Relaxed structures from a DFT study of Ir(C2H4)2Cp adsorbed on Ir(100)

They can include metastable forms and reference structures, such as a clean host or a free molecule. Learned potentials proposed many of the starting structures, and made any amorphous part.

A slab (C9H13Ir126), relaxed in rev-vdW-DF2 with the first 75 atoms held:
148
Lattice="13.643 0 0 0 13.643 0 0 0 27.5" pbc="T T F"
Ir 0 0 6
Ir 2.729 0 6
Ir 5.457 0 6
Ir 8.186 0 6
Ir 10.914 0 6
Ir 0 2.729 6
Ir 2.729 2.729 6
Ir 5.457 2.729 6
Ir 8.186 2.729 6
Ir 10.914 2.729 6
Ir 0 5.457 6
Ir 2.729 5.457 6
Ir 5.457 5.457 6
Ir 8.186 5.457 6
Ir 10.914 5.457 6
Ir 0 8.186 6
Ir 2.729 8.186 6
Ir 5.457 8.186 6
Ir 8.186 8.186 6
Ir 10.914 8.186 6
Ir 0 10.914 6
Ir 2.729 10.914 6
Ir 5.457 10.914 6
Ir 8.186 10.914 6
Ir 10.914 10.914 6
Ir 1.364 1.364 7.929
Ir 4.093 1.364 7.929
Ir 6.822 1.364 7.929
Ir 9.55 1.364 7.929
Ir 12.279 1.364 7.929
Ir 1.364 4.093 7.929
Ir 4.093 4.093 7.929
Ir 6.822 4.093 7.929
Ir 9.55 4.093 7.929
Ir 12.279 4.093 7.929
Ir 1.364 6.822 7.929
Ir 4.093 6.822 7.929
Ir 6.822 6.822 7.929
Ir 9.55 6.822 7.929
Ir 12.279 6.822 7.929
Ir 1.364 9.55 7.929
Ir 4.093 9.55 7.929
Ir 6.822 9.55 7.929
Ir 9.55 9.55 7.929
Ir 12.279 9.55 7.929
Ir 1.364 12.279 7.929
Ir 4.093 12.279 7.929
Ir 6.822 12.279 7.929
Ir 9.55 12.279 7.929
Ir 12.279 12.279 7.929
Ir 0 0 9.859
Ir 2.729 0 9.859
Ir 5.457 0 9.859
Ir 8.186 0 9.859
Ir 10.914 0 9.859
Ir 0 2.729 9.859
Ir 2.729 2.729 9.859
Ir 5.457 2.729 9.859
Ir 8.186 2.729 9.859
Ir 10.914 2.729 9.859
Ir 0 5.457 9.859
Ir 2.729 5.457 9.859
Ir 5.457 5.457 9.859
Ir 8.186 5.457 9.859
Ir 10.914 5.457 9.859
Ir 0 8.186 9.859
Ir 2.729 8.186 9.859
Ir 5.457 8.186 9.859
Ir 8.186 8.186 9.859
Ir 10.914 8.186 9.859
Ir 0 10.914 9.859
Ir 2.729 10.914 9.859
Ir 5.457 10.914 9.859
Ir 8.186 10.914 9.859
Ir 10.914 10.914 9.859
Ir 1.366 1.363 11.818
Ir 4.095 1.363 11.806
Ir 6.821 1.363 11.806
Ir 9.551 1.362 11.822
Ir 12.277 1.372 11.813
Ir 1.356 4.087 11.822
Ir 4.093 4.098 11.807
Ir 6.821 4.099 11.806
Ir 9.56 4.085 11.823
Ir 12.279 4.09 11.829
Ir 1.371 6.823 11.805
Ir 4.094 6.822 11.812
Ir 6.82 6.822 11.812
Ir 9.543 6.823 11.805
Ir 12.279 6.822 11.804
Ir 4.094 9.549 11.812
Ir 6.821 9.549 11.812
Ir 12.279 9.548 11.806
Ir 1.367 9.551 11.809
Ir 9.547 9.551 11.809
Ir 1.368 12.278 11.819
Ir 4.095 12.275 11.808
Ir 6.82 12.275 11.808
Ir 9.547 12.278 11.819
Ir 12.278 12.272 11.81
Ir 2.747 0 13.632
Ir 8.167 -0.001 13.633
Ir 2.754 2.727 13.627
Ir 5.457 2.73 13.626
Ir 8.159 2.728 13.627
Ir 0.003 5.486 13.629
Ir 2.729 5.458 13.632
Ir 5.457 5.458 13.631
Ir 8.186 5.458 13.632
Ir 10.913 5.487 13.629
Ir 0.001 8.186 13.626
Ir 2.729 8.186 13.631
Ir 5.457 8.186 13.63
Ir 8.185 8.186 13.631
Ir 10.913 8.187 13.626
Ir -0.001 10.899 13.629
Ir 2.729 10.916 13.632
Ir 5.457 10.913 13.631
Ir 8.185 10.915 13.632
Ir 10.916 10.898 13.628
Ir 5.457 13.641 13.629
Ir 0.044 2.746 13.689
Ir 10.868 2.755 13.696
Ir 10.922 13.636 13.668
Ir 13.636 13.641 13.662
C 11.531 0.435 15.7
C 13.046 0.474 15.69
C 13.438 1.917 15.839
C 12.226 2.757 15.822
C 11.072 1.847 15.88
H 12.2 3.832 15.986
H 10.047 2.133 16.117
H 0.792 2.256 16.129
H 11.037 13.286 16.278
H 13.588 13.36 16.272
Ir 12.282 1.72 17.813
H 9.894 2.832 18.374
H 1.037 0.711 18.478
H 0.747 3.214 18.59
C 10.758 2.566 18.99
H 10.255 0.434 19.067
C 0.227 1.137 19.081
C 0.055 2.554 19.124
C 10.966 1.206 19.379
H 11.105 3.379 19.632
H 13.58 0.522 19.936
H 13.251 3.013 20.011
H 11.46 0.993 20.331

A slab (C9H13Ir126), relaxed in rev-vdW-DF2 with the first 75 atoms held:
148
Lattice="13.643 0 0 0 13.643 0 0 0 27.5" pbc="T T F"
Ir 0 0 6
Ir 2.729 0 6
Ir 5.457 0 6
Ir 8.186 0 6
Ir 10.914 0 6
Ir 0 2.729 6
Ir 2.729 2.729 6
Ir 5.457 2.729 6
Ir 8.186 2.729 6
Ir 10.914 2.729 6
Ir 0 5.457 6
Ir 2.729 5.457 6
Ir 5.457 5.457 6
Ir 8.186 5.457 6
Ir 10.914 5.457 6
Ir 0 8.186 6
Ir 2.729 8.186 6
Ir 5.457 8.186 6
Ir 8.186 8.186 6
Ir 10.914 8.186 6
Ir 0 10.914 6
Ir 2.729 10.914 6
Ir 5.457 10.914 6
Ir 8.186 10.914 6
Ir 10.914 10.914 6
Ir 1.364 1.364 7.929
Ir 4.093 1.364 7.929
Ir 6.822 1.364 7.929
Ir 9.55 1.364 7.929
Ir 12.279 1.364 7.929
Ir 1.364 4.093 7.929
Ir 4.093 4.093 7.929
Ir 6.822 4.093 7.929
Ir 9.55 4.093 7.929
Ir 12.279 4.093 7.929
Ir 1.364 6.822 7.929
Ir 4.093 6.822 7.929
Ir 6.822 6.822 7.929
Ir 9.55 6.822 7.929
Ir 12.279 6.822 7.929
Ir 1.364 9.55 7.929
Ir 4.093 9.55 7.929
Ir 6.822 9.55 7.929
Ir 9.55 9.55 7.929
Ir 12.279 9.55 7.929
Ir 1.364 12.279 7.929
Ir 4.093 12.279 7.929
Ir 6.822 12.279 7.929
Ir 9.55 12.279 7.929
Ir 12.279 12.279 7.929
Ir 0 0 9.859
Ir 2.729 0 9.859
Ir 5.457 0 9.859
Ir 8.186 0 9.859
Ir 10.914 0 9.859
Ir 0 2.729 9.859
Ir 2.729 2.729 9.859
Ir 5.457 2.729 9.859
Ir 8.186 2.729 9.859
Ir 10.914 2.729 9.859
Ir 0 5.457 9.859
Ir 2.729 5.457 9.859
Ir 5.457 5.457 9.859
Ir 8.186 5.457 9.859
Ir 10.914 5.457 9.859
Ir 0 8.186 9.859
Ir 2.729 8.186 9.859
Ir 5.457 8.186 9.859
Ir 8.186 8.186 9.859
Ir 10.914 8.186 9.859
Ir 0 10.914 9.859
Ir 2.729 10.914 9.859
Ir 5.457 10.914 9.859
Ir 8.186 10.914 9.859
Ir 10.914 10.914 9.859
Ir 1.358 1.368 11.821
Ir 4.093 1.359 11.807
Ir 6.822 1.358 11.806
Ir 9.562 1.373 11.824
Ir 12.28 1.367 11.828
Ir 1.367 4.094 11.817
Ir 4.095 4.094 11.806
Ir 6.821 4.094 11.806
Ir 9.551 4.095 11.823
Ir 12.277 4.085 11.813
Ir 1.367 6.822 11.82
Ir 4.094 6.825 11.809
Ir 6.819 6.826 11.807
Ir 9.546 6.823 11.818
Ir 12.279 6.828 11.81
Ir 1.367 9.549 11.809
Ir 9.547 9.55 11.809
Ir 4.094 9.551 11.812
Ir 6.821 9.552 11.812
Ir 12.279 9.553 11.806
Ir 1.371 12.277 11.805
Ir 4.094 12.278 11.812
Ir 6.821 12.278 11.812
Ir 9.543 12.278 11.805
Ir 12.279 12.278 11.804
Ir 2.728 -0.001 13.632
Ir 5.457 -0.001 13.631
Ir 8.186 -0.001 13.632
Ir 2.753 2.73 13.627
Ir 5.458 2.727 13.626
Ir 8.159 2.73 13.627
Ir 2.747 5.457 13.633
Ir 5.458 5.459 13.629
Ir 8.166 5.459 13.632
Ir -0.001 8.201 13.629
Ir 2.729 8.185 13.632
Ir 5.457 8.187 13.631
Ir 8.185 8.185 13.631
Ir 10.915 8.203 13.628
Ir 0.001 10.914 13.627
Ir 2.729 10.914 13.631
Ir 5.457 10.914 13.63
Ir 8.186 10.914 13.631
Ir 10.913 10.914 13.626
Ir 0.003 13.615 13.63
Ir 10.913 13.612 13.628
Ir 0.041 2.715 13.682
Ir 10.867 2.699 13.704
Ir 10.922 5.468 13.665
Ir 13.636 5.457 13.666
C 11.531 5.048 15.704
C 13.044 4.96 15.687
C 12.142 2.705 15.815
C 13.385 3.502 15.821
C 11.024 3.655 15.895
H 12.089 1.633 15.994
H 0.718 3.133 16.142
H 9.985 3.4 16.111
H 13.611 5.688 16.284
H 11.064 5.867 16.265
Ir 12.216 3.749 17.814
H 0.936 2.609 18.428
H 9.83 4.8 18.45
H 10.072 2.291 18.542
C 0.07 2.901 19.032
C 10.769 2.932 19.092
C 10.624 4.354 19.059
H 0.607 5.025 19.074
C 13.523 4.27 19.392
H 13.347 2.105 19.685
H 10.914 4.955 19.924
H 11.191 2.457 19.983
H 13.021 4.508 20.334

A slab (C9H13Ir126), relaxed in rev-vdW-DF2 with the first 75 atoms held:
148
Lattice="13.643 0 0 0 13.643 0 0 0 27.5" pbc="T T F"
Ir 0 0 6
Ir 2.729 0 6
Ir 5.457 0 6
Ir 8.186 0 6
Ir 10.914 0 6
Ir 0 2.729 6
Ir 2.729 2.729 6
Ir 5.457 2.729 6
Ir 8.186 2.729 6
Ir 10.914 2.729 6
Ir 0 5.457 6
Ir 2.729 5.457 6
Ir 5.457 5.457 6
Ir 8.186 5.457 6
Ir 10.914 5.457 6
Ir 0 8.186 6
Ir 2.729 8.186 6
Ir 5.457 8.186 6
Ir 8.186 8.186 6
Ir 10.914 8.186 6
Ir 0 10.914 6
Ir 2.729 10.914 6
Ir 5.457 10.914 6
Ir 8.186 10.914 6
Ir 10.914 10.914 6
Ir 1.364 1.364 7.929
Ir 4.093 1.364 7.929
Ir 6.822 1.364 7.929
Ir 9.55 1.364 7.929
Ir 12.279 1.364 7.929
Ir 1.364 4.093 7.929
Ir 4.093 4.093 7.929
Ir 6.822 4.093 7.929
Ir 9.55 4.093 7.929
Ir 12.279 4.093 7.929
Ir 1.364 6.822 7.929
Ir 4.093 6.822 7.929
Ir 6.822 6.822 7.929
Ir 9.55 6.822 7.929
Ir 12.279 6.822 7.929
Ir 1.364 9.55 7.929
Ir 4.093 9.55 7.929
Ir 6.822 9.55 7.929
Ir 9.55 9.55 7.929
Ir 12.279 9.55 7.929
Ir 1.364 12.279 7.929
Ir 4.093 12.279 7.929
Ir 6.822 12.279 7.929
Ir 9.55 12.279 7.929
Ir 12.279 12.279 7.929
Ir 0 0 9.859
Ir 2.729 0 9.859
Ir 5.457 0 9.859
Ir 8.186 0 9.859
Ir 10.914 0 9.859
Ir 0 2.729 9.859
Ir 2.729 2.729 9.859
Ir 5.457 2.729 9.859
Ir 8.186 2.729 9.859
Ir 10.914 2.729 9.859
Ir 0 5.457 9.859
Ir 2.729 5.457 9.859
Ir 5.457 5.457 9.859
Ir 8.186 5.457 9.859
Ir 10.914 5.457 9.859
Ir 0 8.186 9.859
Ir 2.729 8.186 9.859
Ir 5.457 8.186 9.859
Ir 8.186 8.186 9.859
Ir 10.914 8.186 9.859
Ir 0 10.914 9.859
Ir 2.729 10.914 9.859
Ir 5.457 10.914 9.859
Ir 8.186 10.914 9.859
Ir 10.914 10.914 9.859
Ir 1.367 1.368 11.828
Ir 4.094 1.361 11.817
Ir 6.822 1.361 11.809
Ir 9.55 1.358 11.805
Ir 12.289 1.376 11.824
Ir 1.358 4.088 11.811
Ir 4.099 4.093 11.81
Ir 6.824 4.094 11.805
Ir 9.549 4.094 11.804
Ir 12.281 4.095 11.826
Ir 1.365 6.827 11.814
Ir 4.093 6.823 11.821
Ir 6.821 6.825 11.809
Ir 9.548 6.828 11.806
Ir 12.28 6.818 11.82
Ir 1.365 9.553 11.806
Ir 4.096 9.55 11.809
Ir 6.822 9.551 11.812
Ir 9.549 9.552 11.812
Ir 12.275 9.55 11.808
Ir 1.365 12.279 11.806
Ir 4.098 12.275 11.806
Ir 6.823 12.278 11.812
Ir 9.549 12.278 11.812
Ir 12.272 12.278 11.806
Ir 5.457 -0.001 13.631
Ir 8.186 0 13.631
Ir 10.915 0 13.632
Ir 5.476 2.729 13.627
Ir 8.185 2.728 13.626
Ir 10.883 2.729 13.627
Ir 5.473 5.456 13.63
Ir 8.185 5.459 13.627
Ir 10.889 5.46 13.631
Ir 0.001 8.207 13.628
Ir 2.728 8.204 13.632
Ir 5.456 8.185 13.632
Ir 8.186 8.186 13.631
Ir 10.914 8.186 13.632
Ir -0.001 10.915 13.626
Ir 2.73 10.915 13.628
Ir 5.459 10.914 13.631
Ir 8.186 10.914 13.631
Ir 10.914 10.915 13.631
Ir 0 13.614 13.627
Ir 2.732 13.622 13.632
Ir 2.749 2.734 13.67
Ir 13.603 2.684 13.71
Ir -0.001 5.488 13.675
Ir 2.723 5.45 13.663
C 2.375 3.369 15.716
C 2.175 4.869 15.682
C -0.001 3.799 15.828
C 0.683 5.112 15.759
C 1.032 2.761 15.923
H 12.583 3.671 16.046
H 0.86 1.699 16.095
H 0.26 6.021 16.204
H 3.241 2.962 16.252
H 2.848 5.502 16.275
Ir 1.089 3.962 17.815
H 13.449 1.642 18.249
H 2.261 6.24 18.619
H 2.268 1.749 18.805
H 13.394 6.086 18.82
C 0.182 2.426 18.914
C 1.58 2.49 19.225
C 1.809 5.412 19.176
C 0.389 5.321 19.273
H 13.087 2.774 19.641
H 2.44 5.018 19.977
H 13.584 4.835 20.145
H 1.892 2.882 20.197

A slab (C9H13Ir126), relaxed in rev-vdW-DF2 with the first 75 atoms held:
148
Lattice="13.643 0 0 0 13.643 0 0 0 27.5" pbc="T T F"
Ir 0 0 6
Ir 2.729 0 6
Ir 5.457 0 6
Ir 8.186 0 6
Ir 10.914 0 6
Ir 0 2.729 6
Ir 2.729 2.729 6
Ir 5.457 2.729 6
Ir 8.186 2.729 6
Ir 10.914 2.729 6
Ir 0 5.457 6
Ir 2.729 5.457 6
Ir 5.457 5.457 6
Ir 8.186 5.457 6
Ir 10.914 5.457 6
Ir 0 8.186 6
Ir 2.729 8.186 6
Ir 5.457 8.186 6
Ir 8.186 8.186 6
Ir 10.914 8.186 6
Ir 0 10.914 6
Ir 2.729 10.914 6
Ir 5.457 10.914 6
Ir 8.186 10.914 6
Ir 10.914 10.914 6
Ir 1.364 1.364 7.929
Ir 4.093 1.364 7.929
Ir 6.822 1.364 7.929
Ir 9.55 1.364 7.929
Ir 12.279 1.364 7.929
Ir 1.364 4.093 7.929
Ir 4.093 4.093 7.929
Ir 6.822 4.093 7.929
Ir 9.55 4.093 7.929
Ir 12.279 4.093 7.929
Ir 1.364 6.822 7.929
Ir 4.093 6.822 7.929
Ir 6.822 6.822 7.929
Ir 9.55 6.822 7.929
Ir 12.279 6.822 7.929
Ir 1.364 9.55 7.929
Ir 4.093 9.55 7.929
Ir 6.822 9.55 7.929
Ir 9.55 9.55 7.929
Ir 12.279 9.55 7.929
Ir 1.364 12.279 7.929
Ir 4.093 12.279 7.929
Ir 6.822 12.279 7.929
Ir 9.55 12.279 7.929
Ir 12.279 12.279 7.929
Ir 0 0 9.859
Ir 2.729 0 9.859
Ir 5.457 0 9.859
Ir 8.186 0 9.859
Ir 10.914 0 9.859
Ir 0 2.729 9.859
Ir 2.729 2.729 9.859
Ir 5.457 2.729 9.859
Ir 8.186 2.729 9.859
Ir 10.914 2.729 9.859
Ir 0 5.457 9.859
Ir 2.729 5.457 9.859
Ir 5.457 5.457 9.859
Ir 8.186 5.457 9.859
Ir 10.914 5.457 9.859
Ir 0 8.186 9.859
Ir 2.729 8.186 9.859
Ir 5.457 8.186 9.859
Ir 8.186 8.186 9.859
Ir 10.914 8.186 9.859
Ir 0 10.914 9.859
Ir 2.729 10.914 9.859
Ir 5.457 10.914 9.859
Ir 8.186 10.914 9.859
Ir 10.914 10.914 9.859
Ir 1.365 1.371 11.806
Ir 4.093 1.368 11.809
Ir 6.82 1.367 11.818
Ir 9.547 1.36 11.829
Ir 12.268 1.353 11.824
Ir 1.365 4.094 11.812
Ir 4.091 4.094 11.812
Ir 6.816 4.096 11.806
Ir 9.549 4.092 11.806
Ir 12.286 4.093 11.806
Ir 1.365 6.82 11.812
Ir 4.092 6.821 11.812
Ir 6.818 6.822 11.809
Ir 9.549 6.819 11.806
Ir 12.283 6.821 11.808
Ir 1.366 9.544 11.806
Ir 4.094 9.547 11.809
Ir 6.821 9.548 11.821
Ir 9.55 9.545 11.814
Ir 12.278 9.553 11.821
Ir 1.366 12.278 11.804
Ir 4.09 12.278 11.805
Ir 6.815 12.278 11.81
Ir 9.557 12.284 11.811
Ir 12.277 12.277 11.825
Ir 0.032 0 13.627
Ir 2.729 0.001 13.626
Ir 5.438 -0.001 13.627
Ir 0 2.729 13.632
Ir 2.729 2.729 13.631
Ir 5.458 2.73 13.631
Ir 8.183 2.75 13.632
Ir 10.915 2.758 13.628
Ir 0.001 5.457 13.631
Ir 2.729 5.457 13.631
Ir 5.456 5.457 13.631
Ir 8.184 5.456 13.628
Ir 10.916 5.457 13.626
Ir 0.001 8.186 13.632
Ir 2.729 8.185 13.631
Ir 5.458 8.186 13.632
Ir 8.187 8.168 13.632
Ir 10.913 8.165 13.628
Ir 0.025 10.912 13.631
Ir 2.729 10.913 13.627
Ir 5.441 10.916 13.63
Ir 10.955 0.043 13.71
Ir 8.192 10.92 13.662
Ir 10.915 10.886 13.674
Ir 8.164 13.637 13.671
C 8.746 11.495 15.68
C 8.525 12.991 15.719
C 10.242 11.272 15.756
C 10.906 12.596 15.831
C 9.857 13.616 15.934
H 10.015 1.038 16.101
H 11.962 12.739 16.055
H 10.677 10.371 16.205
H 7.649 13.385 16.248
H 8.081 10.85 16.271
Ir 9.81 12.398 17.816
H 11.01 1.114 18.282
H 8.711 10.07 18.573
H 8.557 0.911 18.842
H 11.21 10.313 18.823
C 10.665 0.307 18.936
C 9.121 10.908 19.148
C 9.271 0.188 19.248
C 10.535 11.05 19.27
H 11.418 13.617 19.654
H 8.462 11.268 19.941
H 10.948 11.544 20.155
H 8.976 13.411 20.215
